Calculated properties

Ga5AlN6 (Pmm2), Hg_Ga (site 1 of 3), 1 in 20 / r2SCAN+D3(BJ)-ATM / substitution energy 5.5 eV